DFT results

- diamond (Fd-3m structure) in which indium substitutes for 1.56% of the carbon atoms (2.8×10²¹ impurities per cubic centimeter), neutral dopants in a periodic supercell, undoped r2SCAN lattice parameters: r2SCAN (remark: not checked against measurements) calculated lattice-strain contribution to the doping-induced band gap change -0.106 eV
- N on O's site with added H near the interface of amorphous SiO2 on β-Ga2O3(-201), β-Ga2O3, 3.1 Å from interface 1: TASK (remark: one site in one model; the passivant doesn't stay bonded at the defect; the same calculation in HSE06 missed its lab check) (+2/0) trap energy level above the β-Ga2O3 valence band (E_T − E_V) 0.14 eV
- aqueous-phase reaction of H2O2 with the titanium silicate model cluster Ti(OH)3–OSi(OH)3 that breaks the Ti–O bond but preserves the O–O bond, with 3 extra explicit water molecules and 1 M etchant, route where the new group first attaches to the metal: LC-ωPBE-D3(BJ)/SMD//B3LYP-D4 (remark: this method missed its lab check; includes the metal's uptake of water; the metal may hold too few waters; forms with a further bridge, which can be much lower, were left out) Gibbs free energy of the third intermediate (bond intact, new non-water ligand on the metal) relative to the separated reactants at 25 °C -32.8 kJ/mol, TS4 Gibbs energy ΔG referenced to the separate reactants at 25 °C (transfer of hydrogen) 4.3 kJ/mol, ΔG(I4) relative to reactants at infinite separation, bond intact, new group other than water on the metal, 25 °C -6.9 kJ/mol, relative free energy ΔG of the Ti–O bond-breaking transition state TS5 at 25 °C (separated reactants taken as zero) 5.5 kJ/mol, relative Gibbs energy of the post-reaction complex (25 °C, separated reactants as zero) -7.3 kJ/mol
- anatase titanium dioxide (I41/amd), complex of an aluminum substitutional on titanium and interstitial hydrogen, charge +1, spin 1/2, about Cs symmetry, nucleus: Ti with 6 O at 1.85 to 2.08 Å, 2.08 Å from the atom with the most spin: HSE06 (remark: a lower, rearranged state exists) ⁴⁷Ti Fermi contact term a_iso 3.20 MHz, dipolar hyperfine constant T for ⁴⁷Ti (A∥ = a_iso + 2T) -0.20 MHz, quadrupole coupling constant eQV_zz/h for titanium-47 20.8 MHz, EFG asymmetry parameter η 0.07, net spin within the atom's Voronoi cell -0.022 electrons, l = 0 projected spin population in the atom's PAW sphere -0.001 electrons
- wurtzite aluminum nitride (P63mc), complex of a germanium substitutional on aluminum and a sulfur substitutional on nitrogen, charge -1, spin 1/2, about Cs symmetry, nucleus: S with 3 Al at 2.18 to 2.20 Å and 1 Ge at 2.52 Å, part of the defect, 2.52 Å from the atom with the most spin: PBEsol on HSE06 geometries (remark: the sign means little, as η is near 1) ³³S quadrupolar coupling constant C_Q 0.44 MHz
- W(C6H6)2* → W(C6H6)* + C6H6* on Si-terminated tetragonal WSi2(112): harmonic transition-state theory on optB88-vdW//rev-vdW-DF2 (remark: the same calculation in rev-vdW-DF2 missed its lab check on barriers; the path may rise further; the barrier may be far too high, as the path may not begin at the reactant's lowest pose; only an estimate, as no saddle converged) common logarithm of the reaction probability per molecule striking the surface from the gas at 300 °C -10.2
- SiH3N(CH3)2(ads) → SiH2N(CH3)2(ads) + H(ads) on iPr-dad-precovered (0.6 nm⁻²) Co/Si-terminated CoSi(100), 1.56 nm² cell, iPr-dad: 1,4-diisopropyl-1,4-diazabutadiene: RPBE//rev-vdW-DF2 (remark: the clean surface's cell may differ in width; the top lies below the separated reactants or products) transition-state destabilization relative to the clean surface, both energies referenced to the gas (positive = less stable) 0.07 eV
- V_O + 2H defect close to the β-Ga2O3(-201)/amorphous Al2O3 interface, depth in a-Al2O3 = 3.1 Å, relative to interface 1: HSE06 (remark: one site in one model; its depth differs with its charge; this method missed its lab check) Fermi contact coupling of 1H at the atom carrying the most spin, charge state +3 706.9 MHz
- amorphous 10:1:1 indium-gallium-zinc oxide, O atom (bonded to 4 In; 3.08 Å from the defect) at interstitial H (charge -1; as H on metal; nearest metals In at 1.8 Å, In at 2.6 Å, In at 2.9 Å, In at 3.0 Å and In at 3.1 Å): LAK on r2SCAN geometries (remark: such values missed their lab check; a learned potential made the glass; the structure isn't a minimum in HSE06; usually not the lowest form at this charge) ¹⁷O QCC (C_Q) -2.40 MHz
- cyclo[C(CH3)CH2CH2CHCH] adsorbed on Ir(100): optB88-vdW//rev-vdW-DF2 (remark: the same calculation in rev-vdW-DF2 missed its lab check) formation energy w.r.t. CH4(g) + H2(g) 3.69 eV
- a Si dangling bond (backed by two Si and one O) with B in place of the Si near the interface of HfSiO4 on Si(001), 0.7 Å into the Si from interface 1, the upper (001) face of Si against HfSiO4: r2SCAN (remark: one site in one model; includes a wider rearrangement of the stack; not checked against measurements) passivation reaction energy (negative if exothermic) exchanging atoms with α-rhombohedral B and Si (Fermi level at mid-gap of Si) 1.42 eV
- amorphous 3:1:1 indium-gallium-zinc oxide, O atom (bonded to 2 In and 1 Zn; 2.59 Å from the defect) at interstitial H (charge -1; as a hydroxyl; nearest metals Zn at 2.5 Å, In at 2.6 Å, In at 2.6 Å, Ga at 2.6 Å and In at 2.9 Å): LAK on r2SCAN geometries (remark: such values missed their lab check; a learned potential made the glass; metals trap two of the electrons, and in HSE06 such forms are almost never as stable as charge +1; includes a lasting rearrangement of the glass) ¹⁷O QCC (C_Q) 3.17 MHz